According to r²SCAN, a V_P⁰ center in La2PTe in R-3m (28-atom simulation cell) has a density of states within about 0.4 eV of the Fermi level of 0.474 states/eV per atom.

According to PBEsol, an In_Y⁰ center in YCoIn5 in P4/mmm (28-atom simulation cell) has a density of states within about 0.4 eV of the Fermi level of 0.467 states/eV per atom.

At the HSE06 level, Zr3ScCo8Al4 in Pm-3m shows a density of states within about 0.4 eV of the Fermi level of 0.466 states/eV per atom, a spin polarisation near the Fermi level of -26.22 % and a largest spin moment on one atom of 1.649 μB.

According to r²SCAN, Sc4TeSe in P2_1/m has a density of states within about 0.4 eV of the Fermi level of 0.954 states/eV per atom.

At the r²SCAN level, a V_La⁰ center in La3ScO in Pm-3m (35-atom simulation cell) shows a density of states within about 0.4 eV of the Fermi level of 1.005 states/eV per atom.

At the PBEsol level, ZrTiPd2Cu2In2 in P-4m2 shows a density of states within about 0.4 eV of the Fermi level of 0.462 states/eV per atom.

According to HSEsol, a Co_W center in WAl5 in P6_322 (12.5% Co-doped) has a density of states within about 0.4 eV of the Fermi level of 0.179 states/eV per atom.

At the LAK level, a B_i⁰ center in LaTiGe3 in P6_3/mmc (30-atom simulation cell) shows a density of states within about 0.4 eV of the Fermi level of 0.363 states/eV per atom.

At the r²SCAN level, an Au_Cu center (site 1 of 4) in Pt5Cu4 in P1 (1/16 substitution) shows a density of states within about 0.4 eV of the Fermi level of 0.773 states/eV per atom.

According to PBEsol, Hf substituting for Eu in EuLaI4 in C2/c (1 in 4) (remark: doubtful) has a density of states within about 0.4 eV of the Fermi level of 0.527 states/eV per atom.

According to LDA, a V_Zn⁰ center (site 1 of 2) in Zn3GeSb4 in I-42m (32-atom simulation cell) has a density of states within about 0.4 eV of the Fermi level of 0.474 states/eV per atom.

According to PBEsol, YbBi2O4Cl in P4/mmm has a density of states within about 0.4 eV of the Fermi level of 0.503 states/eV per atom.

According to r2SCAN+D3(BJ), Nb2W2S5Te3 in Cm has a density of states within about 0.4 eV of the Fermi level of 0.450 states/eV per atom.

According to TM, a Si_Ga center (6-fold site) in Ca3Cu2Ga9 in Immm (11.1% Si-doped) has a density of states within about 0.4 eV of the Fermi level of 0.314 states/eV per atom.

According to HSE06, YCu4Ga8 in C2/m has a density of states within about 0.4 eV of the Fermi level of 0.233 states/eV per atom.

At the PBEsol level, a neutral Si-on-Ge antisite (site 4 of 7) in Ge7Si4C in Cm (36-atom cell) shows a density of states within about 0.4 eV of the Fermi level of 0.098 states/eV per atom.

According to HSEsol, a neutral Sb-on-Se antisite (next to 1 Al and 2 Sb) in AlSbSe4 in C2/m (36-atom cell) has a density of states within about 0.4 eV of the Fermi level of 0.212 states/eV per atom.

At the PBEsol level, vanadium incorporated on the Mn sublattice in TiTaMn4 in F-43m (1/16 substitution) shows a density of states within about 0.4 eV of the Fermi level of 1.331 states/eV per atom, a spin polarisation near the Fermi level of 9.02 %, a net spin moment of the cell of 7.363 μB and a largest spin moment on one atom of 0.620 μB.

According to PBEsol, a Co_Cr center (next to 8 Cr) in V3Cr5 in Im-3m (1/20 substitution) has a density of states within about 0.4 eV of the Fermi level of 0.768 states/eV per atom.

According to PBEsol+D3(BJ)-ATM, Ir3InAl2 in P4/mmm (remark: doubtful) has a density of states within about 0.4 eV of the Fermi level of 0.243 states/eV per atom.

According to PBEsol, a Ti_Zr center in Zr4AuAs in P4/mcc (1/16 substitution) has a density of states within about 0.4 eV of the Fermi level of 0.808 states/eV per atom.

According to vdW-DF2, Mo3VS6Se2 in P3m1 has a density of states within about 0.4 eV of the Fermi level of 0.172 states/eV per atom, a spin polarisation near the Fermi level of -29.24 % and a largest spin moment on one atom of 0.752 μB.

According to r2SCAN+rVV10, a V_C⁰ center (next to 3 Cr and 3 Ti) in Ti3CrC4 in R-3m (32-atom simulation cell) has a density of states within about 0.4 eV of the Fermi level of 0.334 states/eV per atom, a spin polarisation near the Fermi level of 36.10 %, a net spin moment of the cell of 6.702 μB and a largest spin moment on one atom of 1.873 μB.

At the LDA level, In5GaN4As2 in P1 shows a density of states within about 0.4 eV of the Fermi level of 0.079 states/eV per atom.

At the r2SCAN+SOC level, a V_Pt⁰ center (next to 1 As, 7 Cu and 4 Pt) in Pt6Cu5As in Immm (36-atom simulation cell) shows a density of states within about 0.4 eV of the Fermi level of 0.459 states/eV per atom.

According to BLYP, Ti6C3S2 in C2/m has a density of states within about 0.4 eV of the Fermi level of 0.581 states/eV per atom.

At the PBEsol level, Zr4N3 in C2/m shows a density of states within about 0.4 eV of the Fermi level of 0.365 states/eV per atom.

According to r²SCAN, a neutral Ca vacancy (next to 12 Au and 4 Sn) in Ca3Au8Sn3 in P-1 (28-atom cell) has a density of states within about 0.4 eV of the Fermi level of 0.364 states/eV per atom.

At the HSE06 level, a Hf_Ca center in CaMg2Au2 in I4/mmm (1/5 substitution) shows a density of states within about 0.4 eV of the Fermi level of 0.398 states/eV per atom.

At the optB88-vdW level, Ba2Ag4InSn3 in P-4m2 shows a density of states within about 0.4 eV of the Fermi level of 0.503 states/eV per atom.

According to BLYP, a Cl_P center (6-fold site) in LaCo5P3 in Cmcm (1/12 substitution) has a density of states within about 0.4 eV of the Fermi level of 0.749 states/eV per atom.

According to HSEsol, Ag3AsSe4 in P-43m has a density of states within about 0.4 eV of the Fermi level of 0.232 states/eV per atom.